Simulation summary

Ga12Mg (space group Im-3, No. 204), neutral Ga_Mg, supercell of 52 atoms, under magnesium-rich conditions
functional: MACE-MPA-0 (machine-learned potential)
remark: doubtful: the cell's symmetry or starting geometry may have kept it from a lower structure
formation energy: 0.54 eV